{"formula": "a Ga dangling bond (backed by two As and one O) with added S near the interface of Al2O3 on cation-terminated In0.5Ga0.5As(001)", "case": "0.4 Å into the In0.5Ga0.5As from interface 1, the upper cation-terminated (001) face of In0.5Ga0.5As against Al2O3", "xc": "HISS", "remark": "one site in one model; the site was built around H, so may be tight; a lower structure may be missing; the passivant also bonds to other atoms; not checked against measurements", "passivation reaction energy (negative if exothermic) exchanging atoms with orthorhombic S8 (Fermi level at mid-gap of In0.5Ga0.5As) [eV]": -0.66, "passivation reaction energy (negative if exothermic) from H2S, releasing H2 (Fermi level at mid-gap of In0.5Ga0.5As) [eV]": -0.16}
{"formula": "model 2 of the a-SiO2/a-InGaZnO4 interface with a nearby O vacancy and added S", "case": "1.3 Å into the amorphous InGaZnO4 from interface 2", "xc": "HSE06 hybrid DFT", "remark": "one site in one model; a lower structure may be missing; the passivant doesn't stay bonded at the defect; an unsure charge correction; its depth differs with its charge; not checked against measurements", "passivation reaction energy (negative if exothermic) exchanging atoms with orthorhombic S8 (Fermi level at mid-gap of amorphous InGaZnO4) [eV]": -1.88, "passivation reaction energy (negative if exothermic) from H2S, releasing H2 (Fermi level at mid-gap of amorphous InGaZnO4) [eV]": -1.46}
{"formula": "a regular Si-Si bond with added S near the interface of Si4O5N2 on Si(001)", "case": "0.1 Å into the amorphous Si4O5N2 from interface 2", "xc": "r2SCAN meta-GGA", "remark": "one site in one model; a lower state of another sort isn't counted; the passivant doesn't stay bonded at the defect; includes a wider rearrangement of the stack; not checked against measurements", "passivation reaction energy (negative if exothermic) exchanging atoms with orthorhombic S8 (Fermi level at mid-gap of Si) [eV]": -0.76, "passivation reaction energy (negative if exothermic) from H2S, releasing H2 (Fermi level at mid-gap of Si) [eV]": -0.48}